Computed values

Calculations on Ti8C2N (C2/m) with DFT-r2SCAN yield an enthalpy of formation of -0.72 eV per atom.
Calculations on AlGe (Pbca, orthorhombic) with DFT-r2SCAN yield a D_calc of 4.10 g/cc, a ΔE vs. competing phases of 58 meV per atom and a cohesive energy per atom of 3.68 eV per atom.
With PBE0, we obtain for LuScN2 (R-3m) a calculated direct gap Eg^dir of 2.39 eV, a D_calc of 8.32 g/cc and a ΔE vs. competing phases of 29 meV per atom.
In the lab, GeO2 (P42/mnm) shows a shear modulus of 150.8 GPa (rutile structure, 298 K, isotropic average) and a Young's modulus of 378 GPa (tetragonal). With DFT-r2SCAN, we obtain for rutile GeO2 (P42/mnm) a modulus of elasticity in shear of 149 GPa and a Young's modulus E of 373 GPa.
With G0W0@r2SCAN, we obtain for HPSr (R3m, rhombohedral) (start: r²SCAN) a lowest direct Eg^QP (G0W0 from r2SCAN) of 3.11 eV and a direct QP gap minus fundamental QP gap (G_0W_0 from r2SCAN) of 0.97 eV.
Calculations on Se4SnTl2Zn (I-42m, tetragonal) with DFT-HSE06 yield a net magnetic moment μ of 0.00 Bohr magnetons per atom.
Calculations on the (010) mercury(II) molybdate surface (C2/c, monoclinic) with DFT-r2SCAN yield a γ_surf of 0.36 J/m^2.
With DFT-r2SCAN, we obtain for Ba24GeNb15O64 (R3m, rhombohedral) an enthalpy of formation of -3.10 eV per atom.
Calculations on the (100) Cd3Se4TeZn2 surface (Imm2, orthorhombic) with r2SCAN+rVV10 yield a γ_surf of 0.43 J/m^2.
With r2SCAN+rVV10, we obtain for the (012) surface of Tl2MnCl4 (P21/m) a γ_surf of 0.21 J/m^2.
Calculations on the (11-28) As2PdY2 surface (P6_3mc, hexagonal) with DFT-r2SCAN yield a γ_surf of 1.12 J/m^2.
Calculations on a neutral O vacancy in Al2Mo3O12 (Pbcn) (O-rich) with DFT-r2SCAN yield a defect formation enthalpy ΔHf of 5.22 eV.